Calculated properties

PbSiGe$_{6}$ [I$\bar{4}$], +3% isotropic strain within the (001) plane by r2SCAN meta-GGA => density of states within about 0.2 eV of the Fermi level 0.021 states/eV per atom, energy relative to the unstrained cell 15.24 meV/atom, mean in-plane stress, positive in tension 3.173 GPa
MgHf$_{2}$Au$_{3}$ [P4/mmm], P = 2.5 GPa by DFT (PBEsol) => density of states within about 0.2 eV of the Fermi level 0.730 states/eV per atom
Zr$_{2}$Ta$_{2}$C$_{3}$Si [Imm2] by HSE06 hybrid DFT => density of states within about 0.2 eV of the Fermi level 0.233 states/eV per atom
LaTiPt$_{2}$Ge$_{2}$ [P$\bar{3}$m1] by DFT (PBEsol) => density of states within about 0.2 eV of the Fermi level 0.639 states/eV per atom, shear modulus (Hill average) 53.08 GPa, Young's modulus (Hill average) 140.6 GPa, elastic constant C11 259.8 GPa, elastic constant C12 132.8 GPa, elastic constant C13 74.23 GPa
diamond cubic Sn, [110], [001] shear strain component = +2.25% by DFT (PBEsol) => density of states within about 0.2 eV of the Fermi level 0.074 states/eV per atom, energy relative to the unstrained cell 1.200 meV/atom, shear stress 0.545 GPa
gamma-TiAl [P4/mmm], +2.4% shear strain between [001] and [110] by DFT-LDA => density of states within about 0.2 eV of the Fermi level 0.896 states/eV per atom, mean Fermi velocity 3.711 10⁵ m/s, energy relative to the unstrained cell 3.453 meV/atom, shear stress 3.019 GPa
PtTe2 [P-3m1] by DFT (PBEsol) => density of states within about 0.2 eV of the Fermi level 0.420 states/eV per atom, mean Fermi velocity 5.835 10⁵ m/s
Nb5In [P4/mmm], +2.4% biaxial strain in the (001) plane by DFT-LDA => density of states within about 0.2 eV of the Fermi level 0.778 states/eV per atom